Calculated properties

monolayer H-terminated Ge(110) (one H per top Ge atom) after adsorbing 4.4 HF molecules per nm², simulation cell with a 1.36 nm² cross-section parallel to the surface by r²SCAN+rVV10 (remark: a rebuilt layer, which a real surface needn't reach) => mean q_Bader(Ge) before modification, lifted surface Ge bonded to 1 added H atoms 0.31 e, ⟨q_Bader⟩ after modification, lifted surface Ge bonded to 1 added H 1.00 e
pristine monoclinic ZrO2(-111) slab after adding 10.5 HBr per nm² as adsorbate, simulation cell with a 1.33 nm² cross-section parallel to the surface by r²SCAN+rVV10 (remark: a rebuilt layer, which a real surface needn't reach) => average Bader charge, before surface modification, on surface O atoms that receive 1 added H -1.36 e, mean net atomic charge (Bader) after modification, surface O with 1 added H neighbors -1.35 e
GaN(0001) surface with 3/4 ML OH and 1/4 ML H2O atop Ga, after substitution of Br for 8.6 OH per nm², simulation cell with a 1.05 nm² cross-section parallel to the surface by r²SCAN+rVV10 (remark: a rebuilt layer, which a real surface needn't reach; the polar slab has an unscreened field; the starting surface has a lower form) => average Bader charge, before surface modification, on surface Ga atoms that receive 1 added Br 1.74 e, mean net atomic charge (Bader) after modification, surface Ga with 1 added Br neighbors 1.61 e, ⟨d(Ga–N)⟩ of the intact back bonds before modification for surface Ga bonded to 1 of the added Br atoms 1.939 Å, final mean length of surviving Ga–N back bonds at surface Ga coordinated by 1 added Br 1.939 Å
F-covered Pd(111) at a coverage of 3.8 F atoms/nm², starting from the clean surface, simulation cell with a 0.79 nm² cross-section parallel to the surface by r²SCAN+rVV10 (remark: its electronic state is in doubt; r2SCAN+rVV10's magnetism here may be an artefact) => average Bader charge, before surface modification, on surface Pd atoms that receive 1 added F -0.04 e, mean net atomic charge (Bader) after modification, surface Pd with 1 added F neighbors 0.18 e, pre-modification average Pd–Pd back-bond distance (bonds that remain unbroken) at surface Pd sites that bind 1 added F 2.754 Å, mean bond distance from surface Pd carrying 1 added F to its back-bonded Pd neighbours, intact bonds, after modification 2.750 Å
H-adsorbed β-Si3N4(0001) (rearranged, initially bare, 18.7 atoms/nm²), simulation cell with a 1.50 nm² cross-section parallel to the surface by r²SCAN+rVV10 (remark: a rebuilt layer, which a real surface needn't reach) => mean q_Bader(Si) before modification, lifted surface Si bonded to 3 added H atoms 3.11 e, ⟨q_Bader⟩ after modification, lifted surface Si bonded to 3 added H 2.91 e, initial mean length of the Si–N back bonds that survive modification, for surface Si that ends up lifted and bonded to 3 added H 1.745 Å, final mean length of the Si–N back bonds that survive modification, for surface Si lifted and bonded to 3 added H 1.720 Å
initially bare 4H-SiC(11-20), after adsorbing 7.5 HBr per nm², 1.07 nm² cell by r²SCAN+rVV10 => average Bader charge, before surface modification, on surface C atoms that receive 1 added H -2.76 e, mean net atomic charge (Bader) after modification, surface C with 1 added H neighbors -2.27 e, ⟨d(C–Si)⟩ of the intact back bonds before modification for surface C bonded to 1 of the added H atoms 1.793 Å, final mean length of surviving C–Si back bonds at surface C coordinated by 1 added H 1.847 Å
O-covered GaAs(110) at a coverage of 4.4 O atoms/nm², starting from the clean surface, simulation cell with a 1.35 nm² cross-section parallel to the surface by r²SCAN+rVV10 (remark: a rebuilt layer, which a real surface needn't reach) => average Bader charge, before surface modification, on surface Ga atoms that receive 1 added O 0.73 e, mean net atomic charge (Bader) after modification, surface Ga with 1 added O neighbors 1.08 e, ⟨d(Ga–As)⟩ of the intact back bonds before modification for surface Ga bonded to 1 of the added O atoms 2.460 Å, final mean length of surviving Ga–As back bonds at surface Ga coordinated by 1 added O 2.462 Å
initially bare anatase TiO2(001) surface at an adsorbed HF coverage of 1.6 nm⁻², simulation cell with a 1.28 nm² cross-section parallel to the surface by r²SCAN+rVV10 (remark: a rebuilt layer, which a real surface needn't reach; the starting surface has a lower form) => average Bader charge, before surface modification, on surface O atoms that receive 1 added H -1.10 e, mean net atomic charge (Bader) after modification, surface O with 1 added H neighbors -1.13 e, ⟨d(O–Ti)⟩ of the intact back bonds before modification for surface O bonded to 1 of the added H atoms 1.742 Å, final mean length of surviving O–Ti back bonds at surface O coordinated by 1 added H 1.759 Å
tetragonal SrTiO3(001) in a reconstructed, hydroxylated SrO-terminated form with OH shared between two Sr and lattice OH, after F substitution of 3.3 OH nm⁻², simulation cell with a 1.21 nm² cross-section parallel to the surface by r²SCAN+rVV10 => average Bader charge, before surface modification, on surface Sr atoms that receive 1 added F 1.63 e, mean net atomic charge (Bader) after modification, surface Sr with 1 added F neighbors 1.64 e, ⟨d(Sr–O)⟩ of the intact back bonds before modification for surface Sr bonded to 1 of the added F atoms 2.613 Å, final mean length of surviving Sr–O back bonds at surface Sr coordinated by 1 added F 2.617 Å
O-precovered Ru(0001) (θ_O = 0.25 ML, hcp hollows, 2×2) with F adsorbed at 15.9 atoms/nm², simulation cell with a 1.01 nm² cross-section parallel to the surface by r²SCAN+rVV10 (remark: a rebuilt layer, which a real surface needn't reach) => mean q_Bader(Ru) before modification, lifted surface Ru bonded to 5 added F atoms 0.11 e, mean length of the intact back bonds to O, Ru before the modification (lifted surface Ru bonded to 5 F of the added atoms) 2.466 Å, mean length of the intact back bonds to O, Ru after the modification (lifted surface Ru bonded to 5 F of the added atoms) 2.320 Å
Br-covered Mo(100) at a coverage of 7.6 Br atoms/nm², starting from the clean surface, simulation cell with a 0.79 nm² cross-section parallel to the surface by r²SCAN+rVV10 (remark: r2SCAN+rVV10's magnetism here may be an artefact) => average Bader charge, before surface modification, on surface Mo atoms that receive 2 added Br -0.10 e, mean net atomic charge (Bader) after modification, surface Mo with 2 added Br neighbors 0.30 e, pre-modification average Mo–Mo back-bond distance (bonds that remain unbroken) at surface Mo sites that bind 2 added Br 2.713 Å, mean bond distance from surface Mo carrying 2 added Br to its back-bonded Mo neighbours, intact bonds, after modification 2.812 Å
AlN(10-10) with 2.2 × 10¹⁴ NH2 cm⁻² replaced by Br, starting from one NH2 per top Al and one H per top N, simulation cell with a 0.93 nm² cross-section parallel to the surface by r²SCAN+rVV10 => average Bader charge, before surface modification, on surface Al atoms that receive 1 added Br 2.51 e, mean net atomic charge (Bader) after modification, surface Al with 1 added Br neighbors 2.48 e, ⟨d(Al–N)⟩ of the intact back bonds before modification for surface Al bonded to 1 of the added Br atoms 1.898 Å, final mean length of surviving Al–N back bonds at surface Al coordinated by 1 added Br 1.874 Å
initially bare Si0.5Ge0.5(100), with buckled dimers (p(2×2)), after adsorbing 19.6 O per nm², 1.23 nm² cell by r²SCAN+rVV10 (remark: a rebuilt layer, which a real surface needn't reach; one random arrangement of the alloy) => average Bader charge, before surface modification, on surface Si atoms that receive 4 added O 0.07 e, mean net atomic charge (Bader) after modification, surface Si with 4 added O neighbors 3.35 e